Calculated properties

| Crystal | Space group | Case | Theory | Distance between Li and its nearest neighbor C in the -2 charge state [Å] | Li displacement from the ideal lattice site, charge state -2 [Å] | Distance between Li and its nearest neighbor C in the -3 charge state [Å] | Li displacement from the ideal lattice site, charge state -3 [Å] |
|---|---|---|---|---|---|---|---|
| C | Fd-3m, #227 | Li at a substitutional site (LiC) | DD-RSH-CAM | 1.69 | 0.13 | 1.71 | 0.01 |